First-principles data

We ran r2SCAN on triclinic As4Fe3NiSr2 (space group P-1) and found that its total magnetic moment per atom is 0.00 Bohr magnetons per atom.
We ran r2SCAN+rVV10 on orthorhombic HgPo3Th (space group Cmcm) and found that its total magnetic moment per atom is 0.00 Bohr magnetons per atom.
We ran r2SCAN on orthorhombic MnNa2O2 (space group Immm) and found that its total magnetic moment per atom is 0.00 Bohr magnetons per atom.
When tetragonal GeMgMn (space group P4/nmm) is calculated with r2SCAN, the total magnetic moment per atom is 0.00 Bohr magnetons per atom.
When hexagonal Cu5Ge3Li3Ni (space group P-6m2) is calculated with r2SCAN, the total magnetic moment per atom is 0.00 Bohr magnetons per atom.
When orthorhombic Cl6InKMg2 (space group Pmn21) is calculated with r2SCAN, the total magnetic moment per atom is 0.00 Bohr magnetons per atom.
We ran r2SCAN+U+rVV10 on hexagonal ordered WBr1.5Cl1.5 (space group P-62m) and found that its total magnetic moment per atom is 0.00 Bohr magnetons per atom.
We ran r2SCAN+rVV10 on TlLaSe2 (space group P63/mmc) and found that its total magnetic moment per atom is 0.00 Bohr magnetons per atom.
We ran r2SCAN on tetragonal BiF2ORb (space group P4/nmm) and found that its total magnetic moment per atom is 0.00 Bohr magnetons per atom.
When hexagonal AcRbS2 (space group P63/mmc) is calculated with HSE06, the total magnetic moment per atom is 0.00 Bohr magnetons per atom.
When orthorhombic InK2NaP2 (space group Ibam) is calculated with HSE06, the total magnetic moment per atom is 0.00 Bohr magnetons per atom.
We ran r2SCAN on tetragonal Ba4Bi2Pb (space group I-42d) and found that its total magnetic moment per atom is 0.00 Bohr magnetons per atom.
When hexagonal Ge3Si2Y3 (space group P-62m) is calculated with r2SCAN, the total magnetic moment per atom is 0.00 Bohr magnetons per atom.
When Li2MgPb (space group Fm-3m) is calculated with PBE, the total magnetic moment per atom is 0.00 Bohr magnetons per atom.
When rhombohedral CoK2O6Se2 (space group R-3m) is calculated with r2SCAN+U, the total magnetic moment per atom is 0.00 Bohr magnetons per atom.
When monoclinic Al3F13K2Tl2 (space group P21/c) is calculated with r2SCAN+rVV10, the total magnetic moment per atom is 0.00 Bohr magnetons per atom.